bare β-Si3N4(0001), surface N atom (bonded to 2 Si, and to C of the adsorbate; 0.3 Å below the adsorbate-free surface's top heavy atom) beside reacted Pt(MeCp)Me3 (split into C9H15Pt (on N and Si) and H (on N)), coverage 0.67 per nm² by r²SCAN ΔSCF on r²SCAN+rVV10 geometries (remark: its lab check passed, but had no case like this; the surface is metastable, as it has a lower form; other products may be lower) -> N 1s binding energy (referenced to the vacuum level of the adsorbate-free surface, calibrated to one measured line) 403.25 eV, E$_{B}$(N 1s) − E$_{B}$(substrate N 1s) 0.61 eV, N 1s BE shift from the substrate line (initial-state part only) 0.49 eV, final-state (screening) contribution to the N 1s binding energy shift from the substrate line 0.12 eV
bare (10$\bar{1}$0) face of AlN, N atom (in C2H6N; bonded to 2 C, and to Al of the surface) of the adsorbed product of the step Ti(NMe2)4 → Ti(NMe2)3* + NMe2*, coverage 1.08 per nm² by r²SCAN ΔSCF on r²SCAN+rVV10 geometries (remark: its lab check passed, but had no case like this; the product may have lower forms) -> N 1s binding energy (referenced to the vacuum level of the adsorbate-free surface, calibrated to one measured line) 402.55 eV, E$_{B}$(N 1s) − E$_{B}$(substrate N 1s) 1.44 eV, N 1s BE shift from the substrate line (initial-state part only) 0.93 eV, final-state (screening) contribution to the N 1s binding energy shift from the substrate line 0.51 eV